Simulation summary

Q: What does r2SCAN meta-GGA give for Ti4MoCo (space group Amm2)?
A: The incompressibility is 140 GPa.